Calculated properties

| compound | space group | functional | remark | average electron effective mass [mₑ] |
|---|---|---|---|---|
| BaPb2SrO4 | Cmmm, #65 | LDA (VWN) | doubtful | 0.14 |
| MgCd3Hg2S6 | P3m1, #156 | PBEsol | - | 0.08 |
| TiGe3N4O2 | P1, #1 | r2SCAN | doubtful | 3.70 |
| YBiO4 | C2/c | PBEsol | - | 0.31 |